DFT results

| Compound | Space group | Case | Functional | Remark | ΔEf [eV atom⁻¹] |
|---|---|---|---|---|---|
| intermetallic Pd2Au2AgCu2 | C2/m | - | optB88-vdW | doubtful: it includes the strain energy of another functional's geometry | -0.08 |
| nickel bismuth sulfide (Ni2BiS) | Pmma | - | MACE-MPA-0 (machine-learned potential) | doubtful: it includes the strain energy of another functional's geometry | -0.23 |
| barium lanthanum palladium antimonide (BaLaPd2Sb2) | P-3m1 | - | MACE-MPA-0 (machine-learned potential) | - | -1.05 |
| Ta4Nb4Cr12Co3Ni | C2/m | - | DFT (PBEsol) | - | -0.10 |
| quaternary Heusler CrFeCoGe | F-43m | - | BEEF-vdW | doubtful: it includes the strain energy of another functional's geometry | -0.03 |
| Rb2TeCl4I2 | I4/m | - | DFT (LDA) | - | -1.59 |
| BaSr3Se3Te | Immm | - | PET-OMAD-S (machine-learned potential) | - | -1.94 |
| Sc2BiSbTe6 | Pm | sheet, 1 layer | DFT (LDA) | doubtful: it includes the strain energy of another functional's geometry | -0.61 |
| HfPdAgAl | F-43m | - | PET-OMAD-S (machine-learned potential) | - | -0.49 |
| Cu4Mg2SiGeSe4S4 | Amm2 | - | DFT (PBEsol) | - | -0.59 |
| intermetallic Hf2Au3 | I4/mmm | - | hybrid DFT (HSE06) | doubtful: it includes the strain energy of another functional's geometry | -0.52 |
| B2Al8P2SbAs7 | Pm | - | DFT (PBEsol) | - | -0.19 |